Computed values

* splitting of chemisorbed CH3C(CH2)(CH3)N into adsorbed CH3C(CH2)CH3 and a nitrogen adatom on Si-terminated MoSi2(112) with the tetragonal structure: harmonic transition-state theory on RPBE//rev-vdW-DF2 (remark: the surface itself rearranges) log10 of the forward rate constant in s⁻¹ (200 °C) 8.4, log10 of the forward rate constant in s⁻¹ (300 °C) 9.4, log10 of the forward rate constant in s⁻¹ (400 °C) 10.1, log10 of the backward rate constant in s⁻¹ (300 °C, per site at unit coverages) 9.1
* the reaction CH3C* → CH3* + C* on Si-terminated TiSi(210) (axes b < c < a): harmonic transition-state theory on rev-vdW-DF2 (remark: this method missed its lab check on barriers) log10 of the forward rate constant in s⁻¹ (200 °C) -8.1, log10 of the forward rate constant in s⁻¹ (300 °C) -4.3, log10 of the forward rate constant in s⁻¹ (400 °C) -1.5
* dissociation of adsorbed AlH(N(CH3)3) into adsorbed AlH and adsorbed N(CH3)3 on Al/Sc-terminated Al3Sc(111): harmonic transition-state theory on rev-vdW-DF2 (remark: this method missed its lab check on barriers) log10 of the forward rate constant in s⁻¹ (200 °C) 7.8, log10 of the forward rate constant in s⁻¹ (300 °C) 8.8, log10 of the forward rate constant in s⁻¹ (400 °C) 9.5, log10 of the backward rate constant in s⁻¹ (300 °C, per site at unit coverages) 8.3
* fragmentation of Ti(CH3CH(CH2)CH3)F3 into TiF3 and CH3CH(CH2)CH3 (all adsorbed) on the aluminum-terminated (110) facet of Al3Ti: harmonic transition-state theory on optB88-vdW//rev-vdW-DF2 (remark: the same calculation in rev-vdW-DF2 missed its lab check on barriers; the saddle has no imaginary mode on a rigid slab; the program warned about an electronic state) log10 of the forward rate constant in s⁻¹ (200 °C) 3.8, log10 of the forward rate constant in s⁻¹ (300 °C) 5.5, log10 of the forward rate constant in s⁻¹ (400 °C) 6.6, log10 of the backward rate constant in s⁻¹ (300 °C, per site at unit coverages) 9.5
* elementary step N2* → 2 N* on IrAl(110) with mixed Al/Ir termination: harmonic transition-state theory on r²SCAN+rVV10//rev-vdW-DF2 (remark: the same calculation in rev-vdW-DF2 missed its lab check on barriers; a much lower path may exist) log10 of the forward rate constant in s⁻¹ (200 °C) -20.0, log10 of the forward rate constant in s⁻¹ (300 °C) -14.5, log10 of the forward rate constant in s⁻¹ (400 °C) -10.6, log10 of the backward rate constant in s⁻¹ (300 °C, per site at unit coverages) -8.5, log10 of the reaction probability per collision from the gas (300 °C) -24.2
* reaction MoH2Cp2* → MoH2(cyclo[CCHCHCHCH])(Cp)* + H* on Mo/N-terminated β-Mo2N(001): harmonic transition-state theory on RPBE//rev-vdW-DF2 (remark: it probably has a faster way to split) log10 of the forward rate constant in s⁻¹ (200 °C) 7.0, log10 of the forward rate constant in s⁻¹ (300 °C) 7.9, log10 of the forward rate constant in s⁻¹ (400 °C) 8.6, log10 of the backward rate constant in s⁻¹ (300 °C, per site at unit coverages) 4.8, log10 of the reaction probability per collision from the gas (300 °C) 0.0
* MoCl2* → MoCl* + Cl* on Mo(111): harmonic transition-state theory on rev-vdW-DF2 (remark: this method missed its lab check on barriers) log10 of the forward rate constant in s⁻¹ (200 °C) 10.2, log10 of the forward rate constant in s⁻¹ (300 °C) 10.7, log10 of the forward rate constant in s⁻¹ (400 °C) 11.0, log10 of the backward rate constant in s⁻¹ (300 °C, per site at unit coverages) 9.9
* reaction CN* → C* + N* on Ni/Si-terminated NiSi(010) (axes b < a < c): harmonic transition-state theory on optB88-vdW//rev-vdW-DF2 (remark: the same calculation in rev-vdW-DF2 missed its lab check on barriers) log10 of the forward rate constant in s⁻¹ (200 °C) -5.9, log10 of the forward rate constant in s⁻¹ (300 °C) -2.6, log10 of the forward rate constant in s⁻¹ (400 °C) -0.3, log10 of the backward rate constant in s⁻¹ (300 °C, per site at unit coverages) -6.5
* reaction Ta((CH3)3CN)(N(CH3)2)2(NH3)* → Ta((CH3)3CN)(N(CH3)2)(NH3)* + N(CH3)2* on N-terminated ε-TaN(10-11): harmonic transition-state theory on optB88-vdW//rev-vdW-DF2 (remark: the same calculation in rev-vdW-DF2 missed its lab check on barriers; the barrier may be too low, as DFT didn't follow the whole path) log10 of the forward rate constant in s⁻¹ (200 °C) 7.8, log10 of the forward rate constant in s⁻¹ (300 °C) 8.9, log10 of the forward rate constant in s⁻¹ (400 °C) 9.6, log10 of the backward rate constant in s⁻¹ (300 °C, per site at unit coverages) -1.7
* SiHCl2* → SiHCl* + Cl* on Rh(211): harmonic transition-state theory on rev-vdW-DF2 (remark: this method missed its lab check on barriers) log10 of the forward rate constant in s⁻¹ (200 °C) 12.2, log10 of the forward rate constant in s⁻¹ (300 °C) 12.2, log10 of the forward rate constant in s⁻¹ (400 °C) 12.2, log10 of the backward rate constant in s⁻¹ (300 °C, per site at unit coverages) 4.1
* reaction Ir(MeCp)(chd)* → Ir(chd)* + (MeCp)* on Ir(111) precovered with 3.7 NH per nm², 1.61 nm² cell, chd: 1,3-cyclohexadiene: harmonic transition-state theory on r²SCAN+rVV10//rev-vdW-DF2 (remark: the same calculation in rev-vdW-DF2 missed its lab check on clean surfaces' barriers; the search may have missed a lower arrangement of the layer; DFT didn't follow the whole path; may be too fast, as any rise to the separated fragments isn't counted) log10 of the forward rate constant in s⁻¹ (200 °C) 3.4, log10 of the forward rate constant in s⁻¹ (300 °C) 5.1, log10 of the forward rate constant in s⁻¹ (400 °C) 6.2
* SiI4(a) → SiI3(a) + I(a) on the Si-terminated (10-12) face of NbSi2: harmonic transition-state theory on rev-vdW-DF2 (remark: this method missed its lab check on barriers; it probably has a faster way to split) log10 of the forward rate constant in s⁻¹ (200 °C) 11.1, log10 of the forward rate constant in s⁻¹ (300 °C) 11.4, log10 of the forward rate constant in s⁻¹ (400 °C) 11.6, log10 of the backward rate constant in s⁻¹ (300 °C, per site at unit coverages) -3.3, log10 of the reaction probability per collision from the gas (300 °C) 0.0